| crystal | space group | functional | remark | computed Eg [eV] |
|---|---|---|---|---|
| BaBe2NiB2O6F2 | P-3 | HSE | doubtful: two programs disagree under PBEsol | 5.90 |
| monoclinic SnCdCu₄S₆ | P2/m | HSE12s | - | 0.00 |